{"compound": "LuNi5", "space_group": "P6/mmm", "method": "r²SCAN", "formation enthalpy [eV per atom]": -0.30}
{"compound": "Zr3TaTe8", "space_group": "R-3m", "method": "r2SCAN+rVV10", "electronic density of states at the Fermi level N(EF) [per eV per atom]": 0.39}